DFT results

With PBEsol, we obtain for a neutral Se vacancy (site 1 of 3) in a sheet of Ga8Se7S (32-atom cell) an electron affinity of 4.6 eV.